Simulation summary

* Na2Pb2S3 (space group C2/m, #12): PET-OMAD-S (machine-learned potential) lowest zone-centre optic mode frequency (negative when imaginary) 40.33 cm⁻¹
* Al2S2Se (space group I41md, #109): r²SCAN+D4 (remark: doubtful: it includes the strain energy of another functional's geometry) formation energy per atom -1.20 eV/atom
* BaZnGe (space group P63/mmc, #194), biaxially strained by +2.4% in the (0001) plane, cell otherwise fixed: hybrid DFT (HSE06) N(E) within ~0.2 eV of EF 0.083 states/eV per atom, strain energy 11.12 meV atom⁻¹, ⟨σ∥⟩ (tension positive) 2.532 GPa
* AgSbTe (space group C2/c, #15): PBEsol+D3(BJ) (remark: doubtful: it includes the strain energy of another functional's geometry) formation energy per atom 0.10 eV/atom
* Nb3W2Mo4 (space group P-3m1, #164): MACE-MPA-0 (machine-learned potential) lowest zone-centre optic mode frequency (negative when imaginary) 116.3 cm⁻¹
* HfZr2Pt3Zn3 (space group Amm2): hybrid DFT (HSE06) bulk modulus B0 159 GPa
* LaIr2B2N (space group I4/mmm, #139): DFT (r2SCAN) average volume per atom 12.8 Å^3/atom
* Fe4ZrSi3 (space group P4/mmm): DFT-PBEsol N(E) within ~0.2 eV of EF 0.365 states/eV per atom, modulus of rigidity (Hill average) 122.0 GPa, Hill Young's modulus EH 312.3 GPa, elastic stiffness constant C11 396.2 GPa, elastic stiffness constant C12 159.5 GPa, elastic stiffness constant C13 160.4 GPa
* BaCa3ZnTe5 (space group Cm, #8): DFT-PBEsol ρ 4.978 g cm⁻³, average nearest-neighbour interatomic distance 2.999 Å, cell parameter a 14.78 Å, cell length b 4.396 Å, length of lattice vector c 11.18 Å, angle β between the conventional lattice vectors a and c 118.0 degrees
* HfVS2Se2 (space group C2/m, #12): PBEsol+SOC N(E) within ~0.2 eV of EF 0.483 states/eV per atom, maximum local spin moment 1.121 μ_B, maximum on-site orbital magnetic moment (absolute value) 0.022 μ_B
* InAl3AsSb3 (space group Amm2): DFT-PBEsol polycrystalline longitudinal sound velocity 4.478 km/s, speed of sound (shear waves, polycrystal) 2.483 km/s, ΘD (elastic) 268.7 K
* YSAt (space group P21/m, #11): DFT (LDA) directional harmonic mean hole mass ⟨1/mh*⟩⁻¹ 0.680 mₑ, modulus of rigidity (Hill average) 8.87 GPa, Hill Young's modulus EH 23.18 GPa, Hill-averaged Poisson ratio 0.307, polycrystalline longitudinal sound velocity 2.401 km/s
* Y6C3Se2S (space group C2/m, #12), at 1.5 gigapascals: DFT (r2SCAN) average volume per atom 19.6 Å^3/atom
* CTi2 (space group P-3m1, #164): r²SCAN+SOC N(E) within ~0.2 eV of EF 0.709 states/eV per atom
* W2RuNi (space group P4/mmm): DFT (LDA) (remark: without LO-TO splitting) highest Γ-point phonon frequency 242 cm⁻¹
* Ba2Pd2TeSe (space group C2/m, #12): r²SCAN+SOC (remark: doubtful: it includes the strain energy of another functional's geometry) formation energy per atom -1.38 eV/atom
* BaLaAu2Zn2 (space group P-3m1, #164): mBEEF average volume per atom 25.5 Å^3/atom
* BaB2ZrS3O3 (space group P1): DFT-PBEsol (remark: without LO-TO splitting) highest Γ-point phonon frequency 1227 cm⁻¹
* Hg4SnPb3S4 (space group P3m1, #156): DFT (r2SCAN) computed energy band gap 0.57 eV
* BaSrCa2O2S2 (space group P3m1), on the lattice of BaSrCd2O2S2: LC-ωPBE computed energy band gap 9.77 eV
* SrCr2C2 (space group I4/mmm, #139), (001) biaxial strain, ε = -1%: hybrid DFT (HSE06) (remark: doubtful) lowest zone-centre optic mode frequency (negative when imaginary) 74.51 cm⁻¹
* Sb2O2S (space group P21/m, #11): DFT (LDA) directional harmonic mean hole mass ⟨1/mh*⟩⁻¹ 1.972 mₑ
* Au2B (space group Pnnm): DFT (r2SCAN) average volume per atom 15.5 Å^3/atom
* ZrSn2S3Se3 (space group P3m1, #156): optB88-vdW electron effective mass m* 0.46 mₑ